GaP:Mg (F-43m, N_Mg = 7.7×10²⁰ cm⁻³, 3.12% of Ga sites), periodic array of neutral dopants, at the undoped r2SCAN lattice, no spin-orbit coupling by HSE06 on r2SCAN geometries (remark: not checked against measurements) → relative band velocity at EF (doped/undoped, with the dopant-array band-folding correction) 0.96, spectral weight retained by the unfolded band at EF 93 %, magnesium admixture in the band at the Fermi energy 0.7 %, projected weight of the undoped band on the atom to be replaced, at the Fermi surface 0.8 %
GaAlAs2 (P-4m2) with O on 1.56% of the As sites (3.4×10²⁰ cm⁻³), ordered alloy, periodic array of neutral dopants, at the undoped r2SCAN lattice, site symmetry mm2, no spin-orbit coupling by LAK on r2SCAN geometries (remark: not checked against measurements; another form is close in energy, and other methods may prefer it) → doped-to-undoped conduction band velocity ratio at the filling level for one electron per dopant, corrected for supercell band folding 0.96, Bloch spectral weight of the unfolded CB where EF would lie if each dopant donated one electron 84 %, site-projected CB weight on O (at the filling level for 1 electron/dopant) 0.5 %, replaced-atom character of the undoped conduction band at the energy corresponding to a filling of one electron per dopant 0.6 %
Fd-3m germanium host with zinc impurities at 3.12% occupancy of the Ge site (1.4×10²¹ cm⁻³), periodic array of neutral dopants, at the undoped r2SCAN lattice, no spin-orbit coupling, conduction band edge taken at L by DFT-r2SCAN (remark: not checked against measurements; the mass is rough, as the band is strongly mixed) → relative band velocity at EF (doped/undoped, with the dopant-array band-folding correction) 0.99
Nb_Mg-doped MgZnO2 (Pmc21) at 6.25% site fraction, 1.3×10²¹ Nb/cm³, ordered alloy, periodic array of neutral dopants, at the undoped r2SCAN lattice, no spin-orbit coupling by LAK on r2SCAN geometries (remark: not checked against measurements) → relative band velocity at EF (doped/undoped, with the dopant-array band-folding correction) 0.98, spectral weight retained by the unfolded band at EF 96 %, niobium admixture in the band at the Fermi energy 2.4 %, projected weight of the undoped band on the atom to be replaced, at the Fermi surface 0.6 %
V-doped ZnO (P63mc, 6.25% of Zn sites substituted, 2.6×10²¹ cm⁻³), periodic array of neutral dopants, at the undoped r2SCAN lattice, no spin-orbit coupling by DFT-r2SCAN (remark: not checked against measurements) → relative band velocity at EF (doped/undoped, with the dopant-array band-folding correction) 0.91, spectral weight retained by the unfolded band at EF 84 %, vanadium admixture in the band at the Fermi energy 12 %, projected weight of the undoped band on the atom to be replaced, at the Fermi surface 2.6 %
Al-substituted Si3Ge (P-4m2, 0.521% of Si atoms replaced, dopant density 1.9×10²⁰ cm⁻³), ordered alloy, periodic array of neutral dopants, site beside 2 Si and 2 Ge, at the undoped r2SCAN lattice, site symmetry mm2, no spin-orbit coupling by LAK on r2SCAN geometries (remark: not checked against measurements; another form is close in energy, and other methods may prefer it) → relative band velocity at EF (doped/undoped, with the dopant-array band-folding correction) 0.97, spectral weight retained by the unfolded band at EF 78 %, aluminum admixture in the band at the Fermi energy 2.0 %, projected weight of the undoped band on the atom to be replaced, at the Fermi surface 0.3 %
In-substituted α-Ga2O3 (R-3c) ([In] = 1.3×10²¹ cm⁻³, 3.12% of Ga sites), periodic array of neutral dopants, at the undoped r2SCAN lattice, no spin-orbit coupling by HSE06 on r2SCAN geometries (remark: not checked against measurements) → doped-to-undoped conduction band velocity ratio at the filling level for one electron per dopant, corrected for supercell band folding 1, Bloch spectral weight of the unfolded CB where EF would lie if each dopant donated one electron 99 %, site-projected CB weight on In (at the filling level for 1 electron/dopant) 2.7 %, replaced-atom character of the undoped conduction band at the energy corresponding to a filling of one electron per dopant 1.6 %
AlAs:Be (F-43m, N_Be = 6.8×10²⁰ cm⁻³, 3.12% of Al sites), periodic array of neutral dopants, at the undoped r2SCAN lattice, no spin-orbit coupling by HSE06 on r2SCAN geometries (remark: not checked against measurements) → relative band velocity at EF (doped/undoped, with the dopant-array band-folding correction) 1.01, spectral weight retained by the unfolded band at EF 97 %, beryllium admixture in the band at the Fermi energy 1.1 %, projected weight of the undoped band on the atom to be replaced, at the Fermi surface 0.5 %
In_Mg-doped MgZnO2 (Pmc21) at 6.25% site fraction, 1.3×10²¹ In/cm³, ordered alloy, periodic array of neutral dopants, at the undoped r2SCAN lattice, no spin-orbit coupling by DFT-r2SCAN (remark: not checked against measurements) → relative band velocity at EF (doped/undoped, with the dopant-array band-folding correction) 0.92, spectral weight retained by the unfolded band at EF 73 %, indium admixture in the band at the Fermi energy 20 %, projected weight of the undoped band on the atom to be replaced, at the Fermi surface 0.6 %
germanium-doped TiO2 in the anatase (I41/amd) structure (Ge on 6.25% of Ti sites, 1.8×10²¹ Ge atoms per cm³), periodic array of neutral dopants, at the undoped r2SCAN lattice, no spin-orbit coupling by TASK on r2SCAN geometries (remark: not checked against measurements) → doped-to-undoped conduction band velocity ratio at the filling level for one electron per dopant, corrected for supercell band folding 0.99, Bloch spectral weight of the unfolded CB where EF would lie if each dopant donated one electron 88 %, site-projected CB weight on Ge (at the filling level for 1 electron/dopant) 0.0 %, replaced-atom character of the undoped conduction band at the energy corresponding to a filling of one electron per dopant 6.0 %
Bi-substituted Si3Ge (P-4m2, 1.04% of Si atoms replaced, dopant density 3.8×10²⁰ cm⁻³), ordered alloy, periodic array of neutral dopants, site beside 2 Si and 2 Ge, at the undoped r2SCAN lattice, site symmetry mm2, no spin-orbit coupling by TASK on r2SCAN geometries (remark: not checked against measurements; another form is close in energy, and other methods may prefer it) → relative band velocity at EF (doped/undoped, with the dopant-array band-folding correction) 0.96, spectral weight retained by the unfolded band at EF 92 %, bismuth admixture in the band at the Fermi energy 3.3 %, projected weight of the undoped band on the atom to be replaced, at the Fermi surface 0.7 %
P6_3mc GaN with a substitutional P_N concentration of 6.1×10²⁰ cm⁻³ (1.39% of N sites), periodic array of neutral dopants, at the undoped r2SCAN lattice, no spin-orbit coupling by DFT-r2SCAN (remark: not checked against measurements) → doped-to-undoped conduction band velocity ratio at the filling level for one electron per dopant, corrected for supercell band folding 0.99, Bloch spectral weight of the unfolded CB where EF would lie if each dopant donated one electron 98 %, site-projected CB weight on P (at the filling level for 1 electron/dopant) 0.5 %, replaced-atom character of the undoped conduction band at the energy corresponding to a filling of one electron per dopant 0.9 %